Task: estimate the CCSD(T)//ωB97X-D3(BJ) result for dissociative electron ionisation of an isolated SiH3(NCO) molecule into SiH2(NCO)⁺, atomic hydrogen and 2 outgoing electrons (remark: not checked against measurements).
Answer: thermochemical threshold Eth(0 K) 11.49 eV

Task: estimate the scalar-relativistic Hartree-Fock result for an isolated pair of neutral C and Tl atoms (lowest electronic state found, relative to the separate atoms) (remark: not checked against measurements).
Answer: two-body interaction energy at 0.5 Å separation 794.4 eV, two-body interaction energy at 0.6 Å separation 448.3 eV and two-body interaction energy at 0.7 Å separation 259.8 eV

Q: What does LDA give for SrHfO3 perovskite (2 N_O + 1 O vacancy per 8 f.u.) (stress-free P1 cell, most stable ordering found, pseudocubic frame with a ≤ b ≤ c) (remark: the same calculation in PBEsol on the r2SCAN+rVV10 structure missed its lab check)?
A: The optical relative permittivity parallel to a is 4.55, the ε∞ (E ∥ b) is 4.74 and the high-frequency dielectric constant along c is 4.81.

Task: estimate the r2SCAN+rVV10 result for SnCl4 adsorbed on bare Co(0001) (coverage 1.19 per nm², reacted: split into Sn (on Co) and 4 × Cl (on Co), 4 Sn-Cl bonds opened) (remark: this method missed its lab check).
Answer: energy of reactive adsorption from the gas phase, negative for exothermic adsorption -5.74 eV

Task: estimate the r²SCAN result for N on O's site in HfZrO4 (space group Pc) (polar orthorhombic phase, Hf and Zr in alternate (001) planes, charge +3, on the O site with 2 Zr at 2.04 to 2.16 Å and 1 Hf at 2.13 Å) (remark: such values missed their lab check, which had only other elements; the frozen core may make Hf's shifts 10 to 20% too large).
Answer: Hf 4f binding energy shift relative to defect-free bulk in the initial-state approximation (single atom 2.2 Å from the defect centre) 0.28 eV and Hf 4f binding energy shift relative to defect-free bulk in the initial-state approximation (single atom 3.5 Å from the defect centre) 0.57 eV

Task: estimate the rev-vdW-DF2//r2SCAN+rVV10 result for the reaction Mg-O-H* + Hf(NMe2)4 → Mg-O-Hf(NMe2)3* + HNMe2 (next cycle's ligand exchange; following O-H* + MgCp2 → O-Mg(C5H5)* + CpH and then O-Mg(C5H5)* + H2O → O-Mg(OH)* + CpH; the grafted Mg is bonded to two O and one OH of the surface) on α-cristobalite SiO2(101) with single silanols (one OH per surface Si) at 4.9 per nm² (A = 1.63 nm² per surface cell) (remark: r2SCAN+rVV10 missed its lab check on barriers; a barrierless path may exist; a lower path may exist; the reference surface relaxed to a lower form).
Answer: transition-state energy relative to the separated reactants -0.98 eV, backward barrier from the adsorbed products 1.11 eV and energetic span of the reaction path, desorption included (largest rise from any state to a later one) 1.13 eV

Task: estimate the transition-state theory on r2SCAN+rVV10 result for a single C adatom on uncoated AlN(10-10) (remark: this method missed its lab check on barriers).
Answer: single-path hopping rate in the most favorable direction at 25 °C 1.3e-25 s⁻¹, single-path hopping rate in the most favorable direction at 100 °C 5.6e-18 s⁻¹, single-path hopping rate in the most favorable direction at 250 °C 2.9e-09 s⁻¹ and single-path hopping rate in the most favorable direction at 400 °C 0.00020 s⁻¹

Q: What does ωB97X-D3(BJ) give for gaseous CHCl=CHCl (name: (Z)-1,2-dichloroethylene)?
A: The partial charge per Cl atom (Hirshfeld) is -0.01 e and the Hirshfeld partial charge of each CH moiety is 0.01 e.